First-principles data

amorphous Ta2O5 with 4.7 OH/nm², bis(ethylcyclopentadienyl)ruthenium adsorbed on a full inhibitor layer of butanethiol (bound by BuSH + OH* → C4H9S* + H2O; 3.1 per nm²), less one molecule per cell,, cell footprint 1.27 nm² by r2SCAN+rVV10 (remark: not checked against measurements; one patch of a glass that a learned potential made; the slab has a lower form) => non-dissociative adsorption energy (negative if bound) -1.37 eV
hexagonal Pd2Si (P-62m, no. 189), Si-site vacancy (V_Si), Si 1b site by PBEsol + defect scattering theory (remark: not checked against measurements; the crystal distorts easily, so it may depend on the cell; may not be converged with the cell's size) => isotropic average of the dilute-limit defect resistivity per at.% 32.4 μΩ cm per at.%
a parallel bilayer of BN sliding from Ab Bc to Ab Ca stacking, at -1% biaxial strain, sites lettered from the bottom, anions in capitals by rev-vdW-DF2 (remark: not checked against measurements; sensitive to the choice of valence shells) => interlayer E_bind 20.29 meV/Å^2, sliding energy barrier 3.99 meV per unit cell, sliding barrier per area ΔE/A 0.748 meV/Å^2, τ_max for interlayer sliding 259 MPa
splitting of chemisorbed SiHCl3 into adsorbed SiHCl2 and a chlorine adatom on Si-terminated NbSi2(10-12) by harmonic transition-state theory on rev-vdW-DF2 (remark: this method missed its lab check on barriers; the path may rise further; only an estimate, as no saddle converged) => log₁₀ of the forward rate constant kf (s⁻¹) at 200 °C 11.6, log₁₀ of the forward rate constant kf (s⁻¹) at 300 °C 11.7, log₁₀ of the forward rate constant kf (s⁻¹) at 400 °C 11.7, log10 of the reverse rate constant in s⁻¹ at 300 °C, per site at unit coverages 2.6, log10 of the probability of reaction per surface impingement from the gas at 300 °C -1.2